Relaxed structures from a DFT study of Ir(cyclo[CH2CH2CHCHCH2CHCHCH])(EtCp) adsorbed on Ir(100)

They can include metastable forms and reference structures, such as a clean host or a free molecule. Learned potentials proposed many of the starting structures, and made any amorphous part.

A slab (C15H20Ir126), relaxed in rev-vdW-DF2 with the first 75 atoms held:
161
Lattice="13.643 0 0 0 13.643 0 0 0 27.5" pbc="T T F"
Ir 0 0 6
Ir 2.729 0 6
Ir 5.457 0 6
Ir 8.186 0 6
Ir 10.914 0 6
Ir 0 2.729 6
Ir 2.729 2.729 6
Ir 5.457 2.729 6
Ir 8.186 2.729 6
Ir 10.914 2.729 6
Ir 0 5.457 6
Ir 2.729 5.457 6
Ir 5.457 5.457 6
Ir 8.186 5.457 6
Ir 10.914 5.457 6
Ir 0 8.186 6
Ir 2.729 8.186 6
Ir 5.457 8.186 6
Ir 8.186 8.186 6
Ir 10.914 8.186 6
Ir 0 10.914 6
Ir 2.729 10.914 6
Ir 5.457 10.914 6
Ir 8.186 10.914 6
Ir 10.914 10.914 6
Ir 1.364 1.364 7.929
Ir 4.093 1.364 7.929
Ir 6.822 1.364 7.929
Ir 9.55 1.364 7.929
Ir 12.279 1.364 7.929
Ir 1.364 4.093 7.929
Ir 4.093 4.093 7.929
Ir 6.822 4.093 7.929
Ir 9.55 4.093 7.929
Ir 12.279 4.093 7.929
Ir 1.364 6.822 7.929
Ir 4.093 6.822 7.929
Ir 6.822 6.822 7.929
Ir 9.55 6.822 7.929
Ir 12.279 6.822 7.929
Ir 1.364 9.55 7.929
Ir 4.093 9.55 7.929
Ir 6.822 9.55 7.929
Ir 9.55 9.55 7.929
Ir 12.279 9.55 7.929
Ir 1.364 12.279 7.929
Ir 4.093 12.279 7.929
Ir 6.822 12.279 7.929
Ir 9.55 12.279 7.929
Ir 12.279 12.279 7.929
Ir 0 0 9.859
Ir 2.729 0 9.859
Ir 5.457 0 9.859
Ir 8.186 0 9.859
Ir 10.914 0 9.859
Ir 0 2.729 9.859
Ir 2.729 2.729 9.859
Ir 5.457 2.729 9.859
Ir 8.186 2.729 9.859
Ir 10.914 2.729 9.859
Ir 0 5.457 9.859
Ir 2.729 5.457 9.859
Ir 5.457 5.457 9.859
Ir 8.186 5.457 9.859
Ir 10.914 5.457 9.859
Ir 0 8.186 9.859
Ir 2.729 8.186 9.859
Ir 5.457 8.186 9.859
Ir 8.186 8.186 9.859
Ir 10.914 8.186 9.859
Ir 0 10.914 9.859
Ir 2.729 10.914 9.859
Ir 5.457 10.914 9.859
Ir 8.186 10.914 9.859
Ir 10.914 10.914 9.859
Ir 1.36 1.369 11.815
Ir 4.092 1.372 11.816
Ir 6.817 1.353 11.825
Ir 9.554 1.38 11.784
Ir 12.278 1.372 11.791
Ir 1.359 4.096 11.806
Ir 4.092 4.094 11.808
Ir 6.817 4.092 11.809
Ir 9.551 4.096 11.804
Ir 12.28 4.096 11.805
Ir 1.362 6.822 11.802
Ir 4.091 6.821 11.804
Ir 6.819 6.82 11.805
Ir 9.554 6.807 11.796
Ir 12.282 6.817 11.799
Ir 4.092 9.546 11.819
Ir 9.561 9.54 11.8
Ir 1.357 9.55 11.817
Ir 6.812 9.566 11.838
Ir 12.272 9.552 11.819
Ir 1.348 12.282 11.807
Ir 4.114 12.279 11.826
Ir 9.533 12.277 11.825
Ir 12.265 12.267 11.812
Ir 6.807 12.278 11.865
Ir 10.921 0.026 13.6
Ir 13.616 0.004 13.619
Ir 5.456 2.743 13.631
Ir 8.191 2.729 13.618
Ir 10.913 2.729 13.625
Ir 13.633 2.73 13.624
Ir 2.725 2.753 13.628
Ir 8.186 5.446 13.626
Ir 0 5.459 13.628
Ir 2.726 5.46 13.627
Ir 5.455 5.46 13.629
Ir 10.915 5.455 13.625
Ir 8.181 8.137 13.607
Ir 0.001 8.185 13.628
Ir 2.722 8.168 13.627
Ir 5.444 8.176 13.635
Ir 10.932 8.161 13.615
Ir 2.713 10.93 13.643
Ir 13.628 10.915 13.631
Ir 2.711 13.639 13.642
Ir 8.21 0.059 13.658
Ir 8.235 10.799 13.704
Ir 10.882 10.928 13.709
Ir 5.402 0.032 13.792
Ir 5.406 10.915 13.813
Ir 7.068 12.319 15.497
C 3.036 11.598 15.625
H 9.015 9.068 15.661
C 8.851 10.172 15.698
C 3.037 13.116 15.677
C 10.152 10.899 15.785
C 4.449 11.144 15.821
C 4.49 13.509 15.813
H 9.114 0.485 15.994
H 1.993 2.141 15.967
H 10.964 10.268 16.184
H 2.259 11.102 16.227
H 10.99 12.841 16.215
H 4.68 0.838 16.279
H 4.579 10.163 16.292
H 1.02 13.438 16.339
H 6.876 9.819 16.375
C 5.196 12.313 16.4
C 8.887 13.142 16.422
C 7.678 10.552 16.543
C 10.115 12.243 16.529
C 2.039 0.073 16.669
C 2.12 1.575 16.912
H 3.082 1.875 17.353
C 7.797 13.148 17.35
H 7.3 0.472 17.501
H 5.246 12.309 17.504
H 1.319 1.901 17.592
H 10.282 12.019 17.602
H 2.2 13.191 17.633
C 7.95 10.741 18.052
H 8.978 10.416 18.278
C 7.724 12.189 18.514
H 7.292 10.063 18.617
H 6.737 12.288 18.991
H 8.457 12.486 19.286

A slab (C15H20Ir126), relaxed in rev-vdW-DF2 with the first 75 atoms held:
161
Lattice="13.643 0 0 0 13.643 0 0 0 27.5" pbc="T T F"
Ir 0 0 6
Ir 2.729 0 6
Ir 5.457 0 6
Ir 8.186 0 6
Ir 10.914 0 6
Ir 0 2.729 6
Ir 2.729 2.729 6
Ir 5.457 2.729 6
Ir 8.186 2.729 6
Ir 10.914 2.729 6
Ir 0 5.457 6
Ir 2.729 5.457 6
Ir 5.457 5.457 6
Ir 8.186 5.457 6
Ir 10.914 5.457 6
Ir 0 8.186 6
Ir 2.729 8.186 6
Ir 5.457 8.186 6
Ir 8.186 8.186 6
Ir 10.914 8.186 6
Ir 0 10.914 6
Ir 2.729 10.914 6
Ir 5.457 10.914 6
Ir 8.186 10.914 6
Ir 10.914 10.914 6
Ir 1.364 1.364 7.929
Ir 4.093 1.364 7.929
Ir 6.822 1.364 7.929
Ir 9.55 1.364 7.929
Ir 12.279 1.364 7.929
Ir 1.364 4.093 7.929
Ir 4.093 4.093 7.929
Ir 6.822 4.093 7.929
Ir 9.55 4.093 7.929
Ir 12.279 4.093 7.929
Ir 1.364 6.822 7.929
Ir 4.093 6.822 7.929
Ir 6.822 6.822 7.929
Ir 9.55 6.822 7.929
Ir 12.279 6.822 7.929
Ir 1.364 9.55 7.929
Ir 4.093 9.55 7.929
Ir 6.822 9.55 7.929
Ir 9.55 9.55 7.929
Ir 12.279 9.55 7.929
Ir 1.364 12.279 7.929
Ir 4.093 12.279 7.929
Ir 6.822 12.279 7.929
Ir 9.55 12.279 7.929
Ir 12.279 12.279 7.929
Ir 0 0 9.859
Ir 2.729 0 9.859
Ir 5.457 0 9.859
Ir 8.186 0 9.859
Ir 10.914 0 9.859
Ir 0 2.729 9.859
Ir 2.729 2.729 9.859
Ir 5.457 2.729 9.859
Ir 8.186 2.729 9.859
Ir 10.914 2.729 9.859
Ir 0 5.457 9.859
Ir 2.729 5.457 9.859
Ir 5.457 5.457 9.859
Ir 8.186 5.457 9.859
Ir 10.914 5.457 9.859
Ir 0 8.186 9.859
Ir 2.729 8.186 9.859
Ir 5.457 8.186 9.859
Ir 8.186 8.186 9.859
Ir 10.914 8.186 9.859
Ir 0 10.914 9.859
Ir 2.729 10.914 9.859
Ir 5.457 10.914 9.859
Ir 8.186 10.914 9.859
Ir 10.914 10.914 9.859
Ir 1.36 1.35 11.785
Ir 4.1 1.378 11.826
Ir 6.822 1.357 11.818
Ir 9.557 1.359 11.812
Ir 12.278 1.356 11.794
Ir 1.381 4.094 11.825
Ir 6.799 4.091 11.827
Ir 9.569 4.092 11.805
Ir 12.291 4.104 11.813
Ir 1.354 6.832 11.8
Ir 4.103 6.805 11.838
Ir 6.821 6.824 11.821
Ir 9.557 6.822 11.817
Ir 12.285 6.819 11.819
Ir 9.552 9.549 11.802
Ir 1.36 9.565 11.796
Ir 4.094 9.551 11.806
Ir 6.824 9.55 11.804
Ir 12.275 9.556 11.799
Ir 1.363 12.276 11.804
Ir 4.098 12.28 11.809
Ir 6.822 12.277 11.807
Ir 9.555 12.275 11.805
Ir 12.277 12.277 11.807
Ir 4.106 4.094 11.863
Ir 0.001 0 13.626
Ir 2.723 0 13.618
Ir 10.918 0 13.628
Ir 8.201 2.732 13.632
Ir 10.94 2.725 13.619
Ir 13.637 2.703 13.601
Ir 8.2 5.443 13.643
Ir 10.93 5.457 13.633
Ir 2.733 8.234 13.608
Ir 5.47 8.195 13.635
Ir 8.192 8.204 13.627
Ir 10.913 8.187 13.627
Ir 13.624 8.212 13.614
Ir -0.001 10.917 13.625
Ir 2.728 10.926 13.626
Ir 5.459 10.911 13.628
Ir 8.188 10.913 13.627
Ir 10.914 10.912 13.628
Ir 5.456 13.625 13.63
Ir 8.196 13.621 13.624
Ir 2.706 2.67 13.659
Ir 0.032 5.447 13.707
Ir 2.68 5.571 13.702
Ir 5.514 2.693 13.806
Ir 5.506 5.45 13.814
Ir 3.838 4.049 15.505
C 7.85 3.288 15.64
C 7.859 4.792 15.634
H 1.912 7.321 15.649
C 2.068 6.213 15.689
C 6.441 5.225 15.825
C 0.76 5.499 15.78
C 6.436 2.835 15.889
H 1.775 2.267 16.005
H 6.893 0.755 16.102
H 8.639 2.787 16.22
H 13.55 3.567 16.224
H 8.632 5.289 16.238
H 13.595 6.138 16.176
H 6.295 6.206 16.292
C 2.007 3.252 16.431
C 5.709 4.053 16.417
H 4.044 6.554 16.366
H 5.231 1.154 16.527
C 0.786 4.16 16.533
C 3.235 5.829 16.538
C 6.27 1.511 16.616
C 3.092 3.241 17.365
H 3.572 2.269 17.532
H 5.639 4.092 17.518
H 0.622 4.391 17.604
C 2.96 5.655 18.049
C 6.672 1.571 18.097
H 7.7 1.943 18.223
H 1.936 5.993 18.272
H 6.622 0.566 18.54
C 3.171 4.208 18.521
H 3.626 6.33 18.609
H 6.003 2.225 18.677
H 4.155 4.104 19.003
H 2.432 3.924 19.293

A slab (C15H20Ir126), relaxed in rev-vdW-DF2 with the first 75 atoms held:
161
Lattice="13.643 0 0 0 13.643 0 0 0 27.5" pbc="T T F"
Ir 0 0 6
Ir 2.729 0 6
Ir 5.457 0 6
Ir 8.186 0 6
Ir 10.914 0 6
Ir 0 2.729 6
Ir 2.729 2.729 6
Ir 5.457 2.729 6
Ir 8.186 2.729 6
Ir 10.914 2.729 6
Ir 0 5.457 6
Ir 2.729 5.457 6
Ir 5.457 5.457 6
Ir 8.186 5.457 6
Ir 10.914 5.457 6
Ir 0 8.186 6
Ir 2.729 8.186 6
Ir 5.457 8.186 6
Ir 8.186 8.186 6
Ir 10.914 8.186 6
Ir 0 10.914 6
Ir 2.729 10.914 6
Ir 5.457 10.914 6
Ir 8.186 10.914 6
Ir 10.914 10.914 6
Ir 1.364 1.364 7.929
Ir 4.093 1.364 7.929
Ir 6.822 1.364 7.929
Ir 9.55 1.364 7.929
Ir 12.279 1.364 7.929
Ir 1.364 4.093 7.929
Ir 4.093 4.093 7.929
Ir 6.822 4.093 7.929
Ir 9.55 4.093 7.929
Ir 12.279 4.093 7.929
Ir 1.364 6.822 7.929
Ir 4.093 6.822 7.929
Ir 6.822 6.822 7.929
Ir 9.55 6.822 7.929
Ir 12.279 6.822 7.929
Ir 1.364 9.55 7.929
Ir 4.093 9.55 7.929
Ir 6.822 9.55 7.929
Ir 9.55 9.55 7.929
Ir 12.279 9.55 7.929
Ir 1.364 12.279 7.929
Ir 4.093 12.279 7.929
Ir 6.822 12.279 7.929
Ir 9.55 12.279 7.929
Ir 12.279 12.279 7.929
Ir 0 0 9.859
Ir 2.729 0 9.859
Ir 5.457 0 9.859
Ir 8.186 0 9.859
Ir 10.914 0 9.859
Ir 0 2.729 9.859
Ir 2.729 2.729 9.859
Ir 5.457 2.729 9.859
Ir 8.186 2.729 9.859
Ir 10.914 2.729 9.859
Ir 0 5.457 9.859
Ir 2.729 5.457 9.859
Ir 5.457 5.457 9.859
Ir 8.186 5.457 9.859
Ir 10.914 5.457 9.859
Ir 0 8.186 9.859
Ir 2.729 8.186 9.859
Ir 5.457 8.186 9.859
Ir 8.186 8.186 9.859
Ir 10.914 8.186 9.859
Ir 0 10.914 9.859
Ir 2.729 10.914 9.859
Ir 5.457 10.914 9.859
Ir 8.186 10.914 9.859
Ir 10.914 10.914 9.859
Ir 1.364 1.361 11.804
Ir 4.094 1.361 11.804
Ir 6.824 1.368 11.807
Ir 9.55 1.364 11.804
Ir 12.277 1.363 11.807
Ir 1.369 4.099 11.804
Ir 4.103 4.078 11.799
Ir 6.803 4.107 11.83
Ir 9.547 4.088 11.792
Ir 12.276 4.079 11.798
Ir 1.35 6.841 11.832
Ir 4.091 6.82 11.83
Ir 6.81 6.816 11.83
Ir 9.566 6.831 11.806
Ir 12.288 6.813 11.827
Ir 1.367 9.545 11.828
Ir 6.807 9.541 11.823
Ir 12.282 9.548 11.822
Ir 4.101 9.558 11.808
Ir 9.556 9.556 11.8
Ir 1.362 12.282 11.803
Ir 4.099 12.285 11.797
Ir 6.825 12.277 11.804
Ir 9.545 12.286 11.795
Ir 12.279 12.28 11.803
Ir 5.457 0.002 13.624
Ir 8.186 0 13.625
Ir 10.913 0.002 13.624
Ir 13.642 0.01 13.624
Ir -0.001 2.724 13.619
Ir 2.73 2.716 13.62
Ir 5.456 2.71 13.628
Ir 8.191 2.725 13.622
Ir 10.913 2.729 13.628
Ir 10.912 5.432 13.612
Ir 8.22 5.451 13.621
Ir 8.206 8.194 13.612
Ir 2.743 10.931 13.619
Ir 5.459 10.938 13.626
Ir 8.187 10.918 13.626
Ir 10.897 10.94 13.616
Ir 0.001 10.964 13.628
Ir 2.732 13.641 13.625
Ir 0.007 5.414 13.661
Ir 2.715 5.411 13.659
Ir 2.718 8.227 13.689
Ir 5.493 8.205 13.718
Ir 10.875 8.179 13.653
Ir 5.484 5.432 13.772
Ir 13.611 8.227 13.823
Ir 1.444 6.728 15.47
C 5.712 7.587 15.746
C 12.326 8.306 15.747
C 4.399 5.622 15.817
C 5.776 6.091 15.818
C 4.313 7.989 15.782
H 11.406 8.932 15.75
C 13.546 9.089 15.787
H 13.409 10.2 15.78
H 7.848 5.555 16.038
H 6.519 3.356 16.131
C 3.485 6.781 16.142
H 4.15 4.63 16.193
H 13.018 5.06 16.167
H 6.487 8.189 16.231
H 4.05 8.974 16.168
H 11.277 6.514 16.261
H 1.944 9.254 16.31
C 13.335 6.043 16.542
C 1.096 8.589 16.526
C 6.896 5.449 16.612
C 12.19 7.043 16.584
C 6.691 3.996 17.015
H 3.365 6.79 17.245
C 0.835 6 17.408
H 7.582 3.611 17.531
H 7.04 6.069 17.52
H 1.266 5.003 17.569
H 12.003 7.366 17.628
H 5.831 3.88 17.692
C 0.882 8.433 18.053
H 13.514 8.785 18.312
C 1.08 6.987 18.524
H 1.575 9.102 18.585
H 2.109 6.847 18.894
H 0.426 6.754 19.384
